Simulation summary

InGaZnO4 (No. 10), rhodium substituting for gallium (RhGa), Ga and Zn ordered in rows, charge 0, spin 1, about Cs symmetry, nucleus: In with 6 O at 2.16 to 2.24 Å, 3.67 Å from the atom with the most spin by r²SCAN on HSE06 geometries → quadrupole coupling eQVzz/h of ¹¹⁵In 187 MHz, net spin on the atom (in its Voronoi cell) 0.001 electrons
bixbyite In2O3, carbon–gallium complex (CO–GaIn), charge +3, spin 1/2, on the In site with 6 O at a mean 2.19 Å, about C1 symmetry, nucleus: In with 5 O at 2.09 to 2.20 Å, with the most spin by DFT-HSE06 (remark: probably depends on the cell's size) → quadrupole coupling eQVzz/h of ¹¹⁵In 199 MHz, field-gradient asymmetry η 0.53, net spin on the atom (in its Voronoi cell) 0.089 electrons, net s spin on the atom (in its PAW sphere) 0.029 electrons, net p spin on the atom (in its PAW sphere) 0.009 electrons, net d spin on the atom (in its PAW sphere) 0.003 electrons